Calculated properties

| Crystal | Space group | Theory | Colour CIELAB (L*) | Colour CIELAB (a*) | Colour CIELAB (b*) | Colour CIELAB (C*) |
|---|---|---|---|---|---|---|
| CuSc2Se4 | Fd-3m, #227 | r2SCAN meta-GGA | 57 | -4 | -16 | 17 |
| MoFe5 | F-43m, #216 | r2SCAN meta-GGA | 81 | 1 | 4 | 4 |
| BaNiAl6 | P4/mmm, #123 | r2SCAN meta-GGA | 77 | 0.00 | -6 | 6 |
| Mg2TaIr3 | Cmmm, #65 | r2SCAN meta-GGA | 75 | 3 | 2 | 3 |